Calculated properties

Compound, Space group, System, Method, Remark, Result
La8As3Se5, R-3m, "Te substituting for Se (site 1 of 3), 1 in 10", HSE06, -, density of states within about 0.4 eV of the Fermi level 0.381 states/eV per atom
Pd₃B, Pnma, "Ni at the Pd position (Ni_{Pd}) (14-fold site), 1 in 24", HSE06, -, density of states within about 0.4 eV of the Fermi level 0.277 states/eV per atom
UNi₂Al₃, Cmmm, "neutral Al vacancy (V_{Al}) (site 1 of 2), 36-atom cell", PBEsol, -, density of states within about 0.4 eV of the Fermi level 1.192 states/eV per atom; net spin moment of the cell 0.000 μB; largest spin moment on one atom 1.476 μB
L12 TiPd₃, -, "Sn at the Ti position (Sn_{Ti}), 1 in 8", r2SCAN, "doubtful: the average over energy may be far from the value at the Fermi level itself, and can even change the other way", density of states within about 0.4 eV of the Fermi level 0.534 states/eV per atom
La₃Co₂Ni₄, C2/m, -, HSE03, -, density of states within about 0.4 eV of the Fermi level 0.549 states/eV per atom
Pd₈Al₇Ir, P1, middle pair, r2SCAN+SOC, "doubtful: the average over energy may be far from the value at the Fermi level itself, and can even change the other way", density of states within about 0.4 eV of the Fermi level 0.368 states/eV per atom
Zr₂Pd₄ZnAl, P-3m1, "neutral Zr-on-Al antisite defect (Zr_{Al}), 72-atom cell", HSE06, -, density of states within about 0.4 eV of the Fermi level 0.468 states/eV per atom
fluorite-type PtAl₂, -, -, AM05, -, density of states within about 0.4 eV of the Fermi level 0.390 states/eV per atom
SrPd₂In, P6₃/mmc, "neutral Sr vacancy (V_{Sr}), 32-atom cell", HSE06, -, density of states within about 0.4 eV of the Fermi level 0.370 states/eV per atom
SrLaCoH₆, F-43m, -, LDA, -, density of states within about 0.4 eV of the Fermi level 0.373 states/eV per atom; largest spin moment on one atom 0.001 μB
Y₅Bi₄S, I4/m, -, r2SCAN+SOC, -, density of states within about 0.4 eV of the Fermi level 0.276 states/eV per atom
CoCrP₂, P2₁/m, "Fe at the Co position (Fe_{Co}), 12.5% Fe", r2SCAN, -, density of states within about 0.4 eV of the Fermi level 0.650 states/eV per atom
HfNbCN, P3m1, -, SOGGA, -, density of states within about 0.4 eV of the Fermi level 0.324 states/eV per atom
Pd₂Sn, Pnma, "In at the Sn position (In_{Sn}), 1 in 8", r2SCAN, -, density of states within about 0.4 eV of the Fermi level 0.320 states/eV per atom
CsPd2F5, C2/c, "neutral F vacancy (site 2 of 2), 32-atom cell", r2SCAN, -, density of states within about 0.4 eV of the Fermi level 0.305 states/eV per atom
EuGe2-type BaSi₂, -, "neutral Ba vacancy (V_{Ba}), 27-atom cell", r2SCAN, -, density of states within about 0.4 eV of the Fermi level 0.353 states/eV per atom
Mg₂In₃MnS₈, R-3m, -, r2SCAN+rVV10, -, density of states within about 0.4 eV of the Fermi level 0.143 states/eV per atom; spin polarisation near the Fermi level 99.75 %; largest spin moment on one atom 3.982 μB
NiAl₇, Fm-3m, "Zn at the Al position (Zn_{Al}) (next to 12 Al), 1 in 28", HSE12s, -, density of states within about 0.4 eV of the Fermi level 0.369 states/eV per atom
TaMoSiC₃, P3m1, "B at the C position (B_{C}) (next to 3 Mo and 1 Ta), 1 in 12", r2SCAN+SOC, "doubtful: the average over energy may be far from the value at the Fermi level itself, and can even change the other way", density of states within about 0.4 eV of the Fermi level 0.412 states/eV per atom
La3Co7Ga2, C2/m, "Hg substituting for Ga, 1 in 6", r2SCAN, -, density of states within about 0.4 eV of the Fermi level 0.760 states/eV per atom; spin polarisation near the Fermi level -39.08 %; net spin moment of the cell 23.31 μB; largest spin moment on one atom 1.719 μB
TiMo3Se2Te6, P3m1, -, HISS, -, density of states within about 0.4 eV of the Fermi level 0.104 states/eV per atom
Ca₂Rh₃As, R-3m, "Ni at the Rh position (Ni_{Rh}), 1 in 12", r2SCAN+SOC, -, density of states within about 0.4 eV of the Fermi level 0.497 states/eV per atom
Y4InSeS2, I-4m2, -, HSE06, -, density of states within about 0.4 eV of the Fermi level 0.235 states/eV per atom; shear modulus (Hill average) 46.61 GPa; Young's modulus (Hill average) 116.1 GPa; highest zone-centre vibration of the computed cell 274.2 cm⁻¹; energy of mixing from Y4InSe3 and Y4InS3 in the I4/mmm structure 3.219 meV/atom; Poisson's ratio (Hill average) 0.245
Cu₇Al, Fm-3m, "neutral Cu-on-Al antisite defect (Cu_{Al}), 32-atom cell", HSE06, -, density of states within about 0.4 eV of the Fermi level 0.225 states/eV per atom
A15 Nb3Pt, Pm-3n, -, HSE06, -, density of states within about 0.4 eV of the Fermi level 0.802 states/eV per atom
Pt3Ni4Ge4, P3m1, "Fe substituting for Pt (14-fold site), 1 in 9", r2SCAN, -, density of states within about 0.4 eV of the Fermi level 0.448 states/eV per atom; spin polarisation near the Fermi level 0.20 %; largest spin moment on one atom 2.551 μB
CeIrAlH2, P63/mmc, "F substituting for H, 1 in 12", PBEsol, -, density of states within about 0.4 eV of the Fermi level 1.580 states/eV per atom; spin polarisation near the Fermi level 37.08 %; largest spin moment on one atom 0.606 μB
Hf₂Nb₂Ta₃TiC₈, P1, -, PBEsol, -, density of states within about 0.4 eV of the Fermi level 0.302 states/eV per atom; highest zone-centre vibration of the computed cell 717.2 cm⁻¹; energy of mixing from HfNbTi2C4 and HfNbTa2C4 in the C2/m structure -11.53 meV/atom
Pt₅Cu₆Zn, Immm, -, HSE06, -, density of states within about 0.4 eV of the Fermi level 0.311 states/eV per atom
Ta₅Rh, P4/mmm, "Mn at the Ta position (Mn_{Ta}) (site 2 of 3), 1 in 20", TM, -, density of states within about 0.4 eV of the Fermi level 0.874 states/eV per atom; spin polarisation near the Fermi level 6.44 %; net spin moment of the cell 3.617 μB; largest spin moment on one atom 3.374 μB
Ta₇W₅, Cmmm, "neutral W-on-Ta antisite defect (W_{Ta}) (next to 8 Ta), 24-atom cell", mBEEF, -, density of states within about 0.4 eV of the Fermi level 0.771 states/eV per atom
ordered Hf₀.₅Ti₁.₅Pd, P4mm, "neutral Pd vacancy (V_{Pd}) (8-fold site), 24-atom cell", HSE06, -, density of states within about 0.4 eV of the Fermi level 0.632 states/eV per atom